We ran r²SCAN+rVV10 on the band of the bend of OH bonded to Si (mixed with the motion of the slab's own bonds; the higher in wavenumber of 2 such; one mode per cell) at the reacting site before the step O-H* + SiMe3Cl → O-SiMe2Cl* + CH4 on amorphous SiO2 with 4.1 OH per nm² (1.5 nm² cell) (remark: such values missed their lab check in r2SCAN+rVV10; one small patch, and a learned potential made the glass; less sure, as it couples to atoms that were held) and found that its ν̃_harm is 868 cm⁻¹.

When the band of the bend of OH bonded to three La (mixed with the bend of OH bonded to two La; the 3rd highest in wavenumber of 3 such; 5 modes per cell) at the reacting site before the step O-H* + MoO2Cl2 → O-MoO2Cl* + HCl on (0001)-oriented hexagonal La$_{2}$O$_{3}$ with a hydroxylated surface (OH coverage: 10.0 nm⁻²) (A$_{cell}$ = 1.2 nm²) is calculated with DFT (PBEsol) (remark: such values missed their lab check in r2SCAN+rVV10; one of several forms of this termination; less sure, as it couples to atoms that were held), the intensity-weighted mean harmonic frequency is 551 cm⁻¹.

We ran rev-vdW-DF2 on the band of the antisymmetric Hf-O stretch of OH bonded to two Hf (mixed with the Hf-F stretch of F bonded to Hf and W; one mode per cell) at the reacting site after the step O-H* + WF6 → O-WF5* + HF on hydroxylated m-HfO$_{2}$($\bar{1}$11) (2.3 terminal OH and 2.3 μ-OH per nm²) (A$_{cell}$ = 1.3 nm²) (remark: such values missed their lab check in r2SCAN+rVV10; other bonds also changed, which the equation doesn't show; the product may have lower forms; less sure, as it couples to atoms that were held) and found that its ν̃_harm is 408 cm⁻¹.

When the band of the bend of SiH bonded to two Ge and Si (the lower in wavenumber of 2 such; one mode per cell) at the reacting site after the step SiH2* → SiH* + H* (bridging neighbouring atoms of two dimers in one row (Ge and Ge)) on otherwise bare Si(001)-2×1 (A$_{cell}$ = 2.4 nm²) is calculated with r²SCAN+rVV10 (remark: the product may have lower forms), the ν̃_harm is 474 cm⁻¹ and the harmonic frequency ω of the deuterated analog (D for H) is 342 cm⁻¹.

When the band of the rock of CH3 bonded to N (the lower in wavenumber of 2 such; 2 modes per cell) at the reacting site before the step N-Hf(NH2)(NEtMe)2* + NH3 → N-Hf(NH2)2(NEtMe)* + HNEtMe (earlier: Hf(NEtMe)4 binds at N-H and loses NEtMe as HNEtMe, then NH3 replaces the grafted group's NEtMe with NH2, releasing HNEtMe) on β-Si$_{3}$N$_{4}$(0001) with NH$_{2}$ and NH coverages of 6.0 and 6.0 nm⁻² (A$_{cell}$ = 1.5 nm²) is calculated with rev-vdW-DF2 (remark: such values missed their lab check in r2SCAN+rVV10), the intensity-weighted mean harmonic frequency is 1086 cm⁻¹.

We ran DFT (PBEsol) on the band of the Ga-O stretch of OH bonded to Ga (one mode per cell) at the reacting site after the step O-H* + O-AlCl2* → (O)2AlCl* + HCl (earlier: AlCl3 monomer binds at O-H and loses Cl as HCl) on amorphous InGaZnO4 with 6.9 OH per nm² (1.2 nm² cell) (remark: such values missed their lab check in r2SCAN+rVV10; one small patch, and a learned potential made the glass; other bonds also changed, which the equation doesn't show; the product may have lower forms) and found that its ν̃_harm is 668 cm⁻¹.